Calculated properties

CsGaF4 in I-4m2; PBEsol (remark: doubtful; without LO-TO splitting); top zone-centre optical mode 600 cm^-1